{"formula": "Ga1 In3 Se4", "sg": "P3m1, #156", "case": "Ge_In defect (site 2 of 3), 8.33% Ge doping", "xc": "PBE+D3(BJ)", "remark": "doubtful: the moment doesn't fit the electron count, so bands are partly filled on this k-mesh", "net magnetic moment of the simulation cell (spin only) [μ_B]": 0.556, "largest local spin magnetic moment μ_spin [μ_B]": 0.063}
{"formula": "Ce1 O1 S1", "sg": "P3m1, #156", "case": "v_O⁰ defect (site 2 of 3), periodic cell with 36 atoms", "xc": "r²SCAN", "net magnetic moment of the simulation cell (spin only) [μ_B]": 2, "largest local spin magnetic moment μ_spin [μ_B]": 0.456}
{"formula": "Ga2 In2 Se3 Te1", "sg": "P3m1, #156", "case": "Pb_In defect (site 1 of 2), 1 in every 8 substituted", "xc": "HSE", "remark": "doubtful", "net magnetic moment of the simulation cell (spin only) [μ_B]": 0.000, "largest local spin magnetic moment μ_spin [μ_B]": 0.000}
{"formula": "Ge2 Sc2 Te5", "sg": "P-3m1, #164", "case": "Teᵢ⁰ defect, periodic cell with 36 atoms", "xc": "r²SCAN", "remark": "doubtful", "net magnetic moment of the simulation cell (spin only) [μ_B]": 2, "largest local spin magnetic moment μ_spin [μ_B]": 0.545}
{"formula": "La₂Ti₂O₇ pyrochlore", "case": "Nb_Ti defect, 1 in every 8 substituted", "xc": "WC", "remark": "doubtful: the moment doesn't fit the electron count, so bands are partly filled on this k-mesh", "net magnetic moment of the simulation cell (spin only) [μ_B]": 0.865, "largest local spin magnetic moment μ_spin [μ_B]": 0.359}
{"formula": "Al5 N6 Sc1", "sg": "R3, #146", "case": "O_N defect (site 4 of 4), 1 in every 12 substituted", "xc": "r²SCAN", "net magnetic moment of the simulation cell (spin only) [μ_B]": 0.907, "largest local spin magnetic moment μ_spin [μ_B]": 0.150}
{"formula": "As2 Mn1 O6", "sg": "P-31m, #162", "case": "Mnᵢ⁰ defect, periodic cell with 27 atoms", "xc": "r²SCAN", "net magnetic moment of the simulation cell (spin only) [μ_B]": 20, "largest local spin magnetic moment μ_spin [μ_B]": 4.539}
{"formula": "Co1 Nb1 Pb1", "sg": "Imm2, #44", "case": "Fe_Co defect, 25% Fe-doped, under +3% (110) epitaxial strain", "xc": "GGA-PBE", "net magnetic moment of the simulation cell (spin only) [μ_B]": 1, "largest local spin magnetic moment μ_spin [μ_B]": 1.277}
{"formula": "HgZn2S3", "sg": "P63mc", "case": "neutral Hg-on-S antisite (next to 4 Zn), 36-atom cell", "xc": "LDA", "net magnetic moment of the simulation cell (spin only) [μ_B]": 0.000, "largest local spin magnetic moment μ_spin [μ_B]": 0.000}
{"formula": "B1 O4 Ta1", "sg": "I4₁/amd, #141", "case": "Si_B defect, 1 in every 6 substituted", "xc": "GGA-PBEsol", "remark": "doubtful", "net magnetic moment of the simulation cell (spin only) [μ_B]": 1}
{"formula": "Cs1 Mn1 Sb1", "sg": "P4/nmm, #129", "case": "Bi_Sb defect, 1 in every 8 substituted", "xc": "r²SCAN", "net magnetic moment of the simulation cell (spin only) [μ_B]": 0.000, "largest local spin magnetic moment μ_spin [μ_B]": 4.128}
{"formula": "Cd3SSeTe", "sg": "P3m1", "case": "Bi substituting for Te, under -1.5% of biaxial strain in the (0001) plane (on the ordered crystal's own axes), 1 in 4", "xc": "HSE", "remark": "doubtful", "net magnetic moment of the simulation cell (spin only) [μ_B]": 0.013, "largest local spin magnetic moment μ_spin [μ_B]": 0.003}
{"formula": "O1 Rb1 S1 Y1", "sg": "Pmm2, #25", "case": "P_S defect, 1 in every 8 substituted", "xc": "GGA-PBEsol", "net magnetic moment of the simulation cell (spin only) [μ_B]": 0.999, "largest local spin magnetic moment μ_spin [μ_B]": 0.296}
{"formula": "Cd1 Hg2 Se1 Te2", "sg": "P3m1, #156", "case": "v_Hg⁰ defect (next to 1 Se and 3 Te), periodic cell with 24 atoms", "xc": "r²SCAN", "remark": "doubtful: the moment doesn't fit the electron count, so bands are partly filled on this k-mesh", "net magnetic moment of the simulation cell (spin only) [μ_B]": 0.778, "largest local spin magnetic moment μ_spin [μ_B]": 0.069}
{"formula": "delafossite AgNiO₂", "sg": "R-3m, #166", "case": "Ge_Ni defect, 25% Ge doping", "xc": "HSE", "net magnetic moment of the simulation cell (spin only) [μ_B]": 4, "largest local spin magnetic moment μ_spin [μ_B]": 1.343}
{"formula": "α-AlF₃", "case": "Ni_Al defect, 1 in every 8 substituted", "xc": "LDA+U", "net magnetic moment of the simulation cell (spin only) [μ_B]": 3, "largest local spin magnetic moment μ_spin [μ_B]": 2.351}
{"formula": "O6 Pb1 Sr1 Ti2", "sg": "P4mm, #99", "case": "Ta_Ti defect, 25% Ta doping", "xc": "LDA+U", "remark": "doubtful", "net magnetic moment of the simulation cell (spin only) [μ_B]": 0.943, "largest local spin magnetic moment μ_spin [μ_B]": 0.215}
{"formula": "Cd4ZnS3Se2", "sg": "Cm", "case": "As substituting for S (site 1 of 3), 1 in 9", "xc": "r²SCAN", "remark": "doubtful: the moment doesn't fit the electron count, so bands are partly filled on this k-mesh", "net magnetic moment of the simulation cell (spin only) [μ_B]": 0.557, "largest local spin magnetic moment μ_spin [μ_B]": 0.161}
{"formula": "La5YO9", "sg": "R3", "case": "P substituting for O (site 2 of 5), 1 in 18", "xc": "GGA-PBEsol", "net magnetic moment of the simulation cell (spin only) [μ_B]": 1, "largest local spin magnetic moment μ_spin [μ_B]": 0.491}
{"formula": "Cd1 Mg1 O4 Zn2", "sg": "P3m1, #156", "case": "v_Zn⁰ defect (site 1 of 2), periodic cell with 32 atoms", "xc": "GGA-PBEsol", "remark": "doubtful: the moment doesn't fit the electron count, so bands are partly filled on this k-mesh", "net magnetic moment of the simulation cell (spin only) [μ_B]": 1.744, "largest local spin magnetic moment μ_spin [μ_B]": 0.294}
{"formula": "Mo1 S2 Te2 W1", "sg": "P3m1, #156", "case": "Mo_Te⁰ defect (next to 3 Mo), periodic cell with 24 atoms", "xc": "rev-vdW-DF2", "net magnetic moment of the simulation cell (spin only) [μ_B]": 2, "largest local spin magnetic moment μ_spin [μ_B]": 1.378}
{"formula": "alpha-Si₃N₄", "case": "C_N defect (site 2 of 4), 1 in every 16 substituted", "xc": "PBE+D3(BJ)", "remark": "doubtful", "net magnetic moment of the simulation cell (spin only) [μ_B]": 0.500, "largest local spin magnetic moment μ_spin [μ_B]": 0.182}
{"formula": "4H-SiC", "case": "N_C defect (site 2 of 2), 1 in every 16 substituted", "xc": "GGA-PBEsol", "remark": "doubtful", "net magnetic moment of the simulation cell (spin only) [μ_B]": 0.181, "largest local spin magnetic moment μ_spin [μ_B]": 0.011}
{"formula": "Hf2 S6 Sn1", "sg": "P-3m1, #164", "case": "Br_S defect (site 3 of 3), 1 in every 24 substituted", "xc": "r2SCAN+D3(BJ)", "remark": "doubtful", "net magnetic moment of the simulation cell (spin only) [μ_B]": 0.194, "largest local spin magnetic moment μ_spin [μ_B]": 0.030}